Calculated properties

Hf4N3 (space group R3m), Zr on the Hf site (site 2 of 4), dopant: Zr, 6.25% / GGA-PBE (remark: doubtful) / density of states within about 0.4 eV of the Fermi level 0.424 states/eV per atom
(100)-oriented t-zirconium(IV) oxide surface, 9.0 Å thick layer / GGA-PBE / electron affinity 2.09 eV; vs measured: ZrO2 (phase not stated): electron affinity = 2.5 eV
ScTaC2 (space group R-3m), (11-20) surface, 6.3 Å film / GGA-PBEsol / surface energy 3.28 J/m2
wurtzite magnesium telluride (space group P6_3mc), Bi on the Te site, doped at 1 in 18, biaxially strained by -0.5% in the (0001) plane / HSE / calculated widest gap near the Fermi level 1.678 eV / calculated gap between filled and empty levels 0.635 eV / net spin moment of the cell 1 μB / largest spin moment on one atom 0.325 μB; vs measured: undoped MgTe (β, wurtzite, P63mc): band gap = 3.49 eV (direct)